Simulation summary

a-SiO2 (1.4 free OH nm⁻²), etch step (*O)3Si(OH) + HCl(g) → (*O)2SiCl(OH) + *OH (HCl breaking the Si-O back bond), Si site with initial Si-O bond lengths of 1.62, 1.64, 1.64 and 1.66 Å, cleavage of the 1.66 Å bond, 1.45 nm² surface cell
functional: HSE06-D3(BJ)//r2SCAN+rVV10
remark: r2SCAN+rVV10 missed its lab check on barriers; one patch of a glass that a learned potential made; one site of one small amorphous model; other bonds change too; the surface is metastable, as it has a lower form
activation energy from the adsorbed state: 1.21 eV
transition state energy ETS referenced to the free reactants: 0.73 eV
ΔE‡_rev: 2.28 eV
overall Ea (max. rise from any state to a later state): 1.21 eV

reaction dmbd* → CH3C(CH)C(CH2)CH3* + H* on Ru(10-15), dmbd: 2,3-dimethylbutadiene
functional: rev-vdW-DF2
remark: this method missed its lab check
Ea from the adsorbed reactant: 0.86 eV
Ea,app (from the gas-phase reactant): -2.31 eV

hydroxylated (0001) slab of wurtzite ZnO (bridging OH: 5.6 nm⁻²), surface Zn atom (bonded to 3 O, and to Cl of the adsorbate; 1.3 Å below the adsorbate-free surface's top heavy atom) beside intact adsorbed MoO2Cl2, surface concentration Γ = 0.92 nm⁻²
functional: r2SCAN ΔSCF on r2SCAN+rVV10 geometries
remark: its lab check passed, but had no case like this; the slab has an unscreened polarization field; partly dissociated, with a bond stretched by over 18%; a bond of the surface opens
Zn 2p3/2 XPS shift due to final-state effects, measured from the substrate's own peak: 0.06 eV

ordered In0.125Al0.875N (Cm), Ta interstitial defect (Ta_i), atomically ordered alloy
functional: DFT-r2SCAN
remark: the spin is unsure; a lower state may be missing; this charge state isn't settled
local magnetic moment on the Ta atom in charge state +4, within its PAW sphere: 0.59 Bohr magnetons
local magnetic moment on the Ta atom in charge state +1, within its PAW sphere: 0.83 Bohr magnetons
local magnetic moment on the Ta atom in charge state 0, within its PAW sphere: 0.46 Bohr magnetons

gaseous Zn(OH)(hfac), name: (hexafluoroacetylacetonato)(hydroxo)zinc
functional: binary-encounter-Bethe (BEB) theory on Hartree-Fock orbitals with an ωB97M-V threshold
remark: not checked against measurements
total electron ionization (EI) cross-section maximum: 18.5 Å²
incident electron energy at maximum ionization cross section: 116 eV

Ruddlesden-Popper Sr3Ti2O7 with 1 Pb for Sr in 2 formula units, stress-free, space group P1, the ideal Ruddlesden-Popper cell's axes a ≤ b, single domain at 0 K and fixed strain
functional: r2SCAN+rVV10 with PBEsol's Born charges and ε∞
remark: this method missed its lab check; the cell is polar, so this may be a frozen ferroelectric's response
a-axis large-signal dielectric constant κ for a ±1 MV/cm field swing: 143
field-induced polarization along a at 1 MV/cm (stiffer sense): 12.28 μC/cm²
a-axis stored energy density U at 1 MV/cm for the stiffer polarity: 5.49 J/cm³
ΔPa at E = 1 MV/cm (softer polarity): 12.79 μC/cm²
Wst (1 MV/cm, E ∥ a, softer sense): 5.63 J/cm³

180° domain wall on (21-30) in wurtzite-type AlN containing a N vacancy, IDB* with kinks every 2½ cells, wall stepping by motion of these kinks, -2% biaxial strain perpendicular to the polar axis, charge state +1, one defect per 81 Å² of wall area
functional: LDA on r2SCAN+rVV10 geometries
remark: not checked against measurements
Eb of the pristine domain wall (same wall area): 1.209 eV

Si(OEt)4 adsorbed on bare RuAl(110), adsorbed without dissociation, 1.00/nm²
functional: rev-vdW-DF2
remark: at best metastable, as a reacted form is lower in r2SCAN+rVV10
min. d(Si–Ru), adsorbate Si to surface Ru: 2.40 angstrom

pristine W(110), C atom (bonded to 3 H and C) of intact adsorbed MeCHO, surface concentration Γ = 0.88 nm⁻²
functional: RPBE ΔSCF on r2SCAN+rVV10 geometries
remark: not checked against measurements
core-level C 1s binding-energy shift (relative to C bonded to 3 H and C in gaseous MeCHO, after adding the adsorbate-free surface's work function): -1.94 eV

bare SnO2 rutile (110) surface, Cl atom (in Cl3Hf; bonded to Hf) of the adsorbed product of the step HfCl4 → HfCl3* + Cl*, surface concentration Γ = 0.78 nm⁻²
functional: PBEsol ΔSCF on r2SCAN+rVV10 geometries
remark: its lab check passed, but had no case like this; the product may have lower forms
Cl 2p3/2 BE (vs. E_vac of the adsorbate-free surface, one-point calibration to experiment): 205.05 eV

gas-phase reaction ScCp2F → ScCp2 + F
functional: CCSD(T)//PBE0-D3(BJ)
remark: not checked against measurements
bond dissociation enthalpy (BDE) at 298 K: 630.7 kJ mol⁻¹

the aqueous cleavage of the W-O bond of WO2(OH)-OWO2OH (a cluster model of WO3) by two HF, 3 further explicit waters, etchant at 1 mol/L, its parts already together, a path on which the metal first binds the new group
functional: r2SCAN-D4/SMD//B3LYP-D4
remark: this method missed its lab check; the change with temperature is unreliable; rough, as its top isn't a saddle; the metal has fewer neighbors than in many solids, so may react far more easily than its film; the metal may hold too few waters; ωB97M-V's barriers on metals are below measured ones; forms with a further bridge, which can be much lower, were left out
log10 of the reaction rate per bond in 1/s from the Eyring equation at 80 °C with the preassociated etchant complex at 1 M: 5.8

bare Ti(0001) surface, etch step Cl2(g) → 2 Cl (each on 3 Ti) (Cl2 breaking its Cl-Cl bond), 1.19 nm² surface cell
functional: r2SCAN+rVV10
remark: not checked against measurements; r2SCAN+rVV10's magnetism here may be an artefact
reaction energy referenced to the separated reactants: -7.60 eV

β-gallium oxide (C2/m), Ga self-interstitial (Ga_i), charge +3, on the Ga site with 6 O at 1.94 to 2.08 Å, atom: Ga with 4 O at 1.81 to 1.89 Å and 1 Ga at 2.58 Å, part of the defect
functional: r2SCAN ΔSCF
remark: such values missed their lab check, which had only other elements
Ga 2p core-level binding energy shift relative to the average over Ga sites in the perfect crystal: 1.60 eV
initial-state contribution to the Ga 2p core-level shift relative to the average over Ga sites in the perfect crystal: 1.76 eV
final-state relaxation contribution to the Ga 2p BE shift from the perfect-lattice Ga site average: -0.16 eV

(001)-oriented polar orthorhombic Hf0.5Zr0.5O2 (space group Pca2_1) between short-circuited (110)-oriented molybdenum electrodes, t = 8 cation layers, ordered alloy, bcc Mo strained to film, monodomain, abrupt interfaces, P = 0 for cubic fluorite, +1/2 H per outermost cation at top interface, P down (away from top)
functional: PBEsol with a finer k-mesh on r2SCAN+rVV10 geometries
remark: the same calculation in HSE06 missed its lab check
n-type Schottky barrier with polarisation pointing away from the interface: 1.34 eV
EC − EF at the interface that the polarisation points towards: 1.19 eV
depth of the valence-band maximum below the electrode Fermi level (P away from the interface): 2.70 eV
p-type SBH (polarization into the interface): 2.85 eV

isolated neutral B–Xe diatomic system, lowest-energy state found, with respect to the isolated atoms
functional: scalar-relativistic LDA
remark: not checked against measurements
pair interaction energy at an interatomic distance of 2.8 Å: -0.247 eV
pair interaction energy at an interatomic distance of 3 Å: -0.225 eV

surface reaction CoH(PF3)2_ads → Co(PF3)2_ads + H_ads on CoSi(100), Co/Si termination
functional: RPBE//rev-vdW-DF2
Ea from the adsorbed reactant: 0.44 eV

bare Cu(111), inhibitor layer of acetic acid (bound by AcOH → C2H3O2* + ½ H2), 1.48 nm² cell
functional: rev-vdW-DF2//r2SCAN+rVV10
remark: r2SCAN+rVV10 missed its lab check on layers' densities and losses
incremental reaction energy per molecule from 0 to 0.7 molecules per nm²: -0.52 eV
incremental reaction energy per molecule from 0.7 to 1.3 molecules per nm²: -0.59 eV
incremental reaction energy per molecule from 1.3 to 2 molecules per nm²: -0.64 eV
incremental reaction energy per molecule from 2 to 2.7 molecules per nm²: -0.53 eV
incremental reaction energy per molecule from 2.7 to 4 molecules per nm²: -0.63 eV
incremental reaction energy per molecule from 4 to 4.7 molecules per nm²: -0.54 eV

decomposition of adsorbed Ta(CH3C(CH2)CH3)Br4 into adsorbed TaBr4 and adsorbed CH3C(CH2)CH3 on the Al-terminated (110) surface of Al3Ta
functional: harmonic transition-state theory on RPBE//rev-vdW-DF2
log10(k1/s⁻¹), forward step, T = 200 °C: 10.8
log10(k1/s⁻¹), forward step, T = 300 °C: 11.2
log10(k1/s⁻¹), forward step, T = 400 °C: 11.5
log10 kb (s⁻¹ per site, unit coverages) at 300 °C: -1.9

Ir(111)-(2×2)-O (θ = 1/4, fcc sites), Al atom (in CH3Al; bonded to C, and to O and 2 Ir of the surface) of reacted AlHMe2 (split into CH3Al (on Ir and O), H (on Ir) and CH3 (on O)), surface concentration Γ = 0.98 nm⁻²
functional: r2SCAN+rVV10
remark: other products may be lower
bond distance R(Al–C): 1.94 angstrom
adsorbate–surface Al–O bond length: 1.80 angstrom
shortest Al–Ir_surf bond distance: 2.50 angstrom
maximum Al–Ir bond distance to the substrate: 2.55 angstrom
vertical distance above the highest heavy atom of the adsorbate-free surface: 0.9 angstrom

BaPtGe3 (I4mm), r2SCAN-optimized geometry
functional: r2SCAN + SOC
mean Fermi velocity vF: 7.65 ×10⁵ m/s

gaseous SbH2Cl, name: chlorodihydridoantimony
functional: r2SCAN-D4//ωB97X-D3(BJ)
remark: not checked against measurements
first vertical ionization energy: 9.79 eV
adiabatic ionization potential with rearrangement of the cation: 9.18 eV
vertical electron affinity: 0.18 eV
adiabatic electron affinity: 1.04 eV
anion VDE: 1.97 eV

HF precursor or reactant on an unpassivated monoclinic HfO2(001) surface, coverage 0.95 per nm², reacted: split into F (on Hf) and H (on O), 1 F-H bond opened
functional: r2SCAN+rVV10
remark: the surface is metastable, as it has a lower form
net atomic (Bader) charge on the original adsorbate atoms: -0.11 e
VL shift upon adsorption: 0.23 eV

bare Si(001)-2×1 surface, reaction SiH3Cl(g) → SiH2Cl* + H* (dissociative adsorption) at the two atoms of one dimer (bare Ge and bare Ge), 2.36 nm² surface cell
functional: rev-vdW-DF2//r2SCAN+rVV10
remark: not checked against measurements
E_ads before reaction (negative = bound): -0.43 eV
energy of reaction, from isolated reactants to product: -1.41 eV